Calculated properties

We ran rMS-RPBEl on Al2Mo4W in R3m (remark: doubtful: it includes the strain energy of another functional's geometry) and found that its formation energy referenced to the R-3m phases of Al2W5 and Al2Mo5 is -18.94 meV atom⁻¹.